Simulation summary

With r2SCAN+rVV10, we obtain for a lone In adatom on stepped Cu(111) at the B step (triangular microfacet) a distance to the nearest Cu atom (at the step's foot) of 2.66 Å, a Bader charge (at the step's foot) of 0.34 e and a magnitude of its Hirshfeld spin moment (at the step's foot) of 0.00 μB.